Calculated properties

- CrV₂S₆ (P2/c): r2SCAN+rVV10 effective mass of electrons in the layer plane 1.3 m_e, electron DOS mass mde 2.6 m_e, 300 K effective density of conduction-band states NC 1.1e+20 per cm³, energy distance to the next-lowest conduction band with the same spin orientation 0.00 eV, effective hole mass 1.4 m_e, hole effective mass parallel to the layers 1.0 m_e
- Sr₂(CN₂)I₂ (C2/m): r2SCAN+rVV10 effective mass of electrons in the layer plane 0.45 m_e, electron DOS mass mde 0.50 m_e, 300 K effective density of conduction-band states NC 8.8e+18 per cm³, E_CB2 − E_CB1 0.24 eV, effective hole mass 1.2 m_e, hole effective mass parallel to the layers 1.0 m_e